First-principles data

Crystal & Case & Method & Remark & Height of the middle anion above the metals' mean at s = 0.4 Å [Å] & Height of the middle anion above the metals' mean at s = 0.81 Å [Å] & Height of the middle anion above the metals' mean at s = 1.22 Å [Å] & Height of the middle anion above the metals' mean at s = 1.62 Å [Å] & Height of the middle anion above the metals' mean at s = 2.03 Å [Å] & Height of the middle anion above the metals' mean at s = 2.44 Å [Å] \\
\hline
monolayer of In2SeTe2 adopting the α-In2Se3 structure, layer sequence Te–In–Te–In–Se from top to bottom & homogeneous switching, fixed lattice constants, start: fourfold cation beneath, sixfold above, s = all-atom path length, polar state with fourfold cation beneath & r2SCAN+rVV10 & not checked against measurements; rough, as the gap is nearly or fully closed & 0.44 & 0.40 & 0.33 & 0.25 & 0.16 & 0.06 \\